Computed values

Formula	Space group	Theory	Remark	Calculated band gap with SOC [eV]
PtIn$_2$Bi$_2$Se$_2$	C2/m	HSE06	-	0.00
AuSn$_3$	I4/mmm	r²SCAN	-	0.00
BaAgAuZn$_2$	Imm2	r²SCAN	-	0.00
HfNi2B4	Immm	r²SCAN	-	0.00
PtCu3Zn4	Pmma	r²SCAN	-	0.00
BiGaSbO6	P-31c	HSE06	-	0.00
ScHfTe$_4$	P2/m	r2SCAN+rVV10	-	0.00
Au$_5$Zn$_6$Ga	Cmmm	r²SCAN	-	0.00
LaAu3Ge2	C2/m	r²SCAN	-	0.00
Ta3Se8Br6	P-1	HSE06	-	0.00
BaSrAg$_2$Bi$_2$	P$\bar{3}$m1	HSE06	-	0.00
Na$_5$W$_{14}$O$_{44}$	P$\bar{1}$	r2SCAN+U	-	0.00
ZrPd3Au4	Immm	r²SCAN	-	0.00
1T-SiTe2	P-3m1	HSE06	-	0.00
SrZn$_2$SnSi	I4mm	r²SCAN	-	0.00
Tm$_6$FeSb$_2$	P$\bar{6}$2m	r2SCAN+rVV10	4f levels left out	0.00
BaAuP	P63/mmc	HSE06	-	0.00
TaV5Mo2	I4/mmm	r²SCAN	-	0.00
W3Te4	R-3	HSE06	-	0.05
Th$_3$Ir$_2$Ge$_4$	C2/m	r²SCAN	-	0.00
Sr2PtAl7	P-4m2	r²SCAN	-	0.00
Sn$_4$Te$_3$S	R$\bar{3}$m	r2SCAN+rVV10	-	0.08
GdOs$_2$Al$_2$B	P4/mmm	r²SCAN	-	0.00
TaRuRhZn	F$\bar{4}$3m	r²SCAN	-	0.00
BaMgAu	P$\bar{6}$2m	r²SCAN	-	0.00
CaLa$_2$Pt$_9$	R$\bar{3}$m	r²SCAN	-	0.00
Y5AuSn3	P63/mcm	r²SCAN	-	0.00
ReOF3	P42/mnm	HSE06	-	0.00
TlCePdSe$_3$	P2$_1$/m	HSE06	-	0.00
BaAg$_2$SnSb$_2$	P$\bar{3}$m1	r2SCAN+rVV10	-	0.00
Ti$_{20}$Ge$_9$Sb$_3$	Pm	r²SCAN	-	0.00
ZrSn	Pnma	HSE06	-	0.00